First-principles data

crystal	symmetry	case	theory	remark	S 2p core-level binding energy shift relative to substitutional S on the O site in charge state 0 [eV]
monoclinic hafnium oxide	No. 14	La(Hf)–S(O) center, charge +1, on the O site with 3 Hf at 2.04 to 2.14 Å, atom: S with 1 O at 1.72 Å, 4 Hf at 2.52 to 3.31 Å and 1 La at 3.23 Å, part of the defect	HSE06 ΔSCF on r2SCAN geometries	such values missed their lab check, which had only other elements	3.15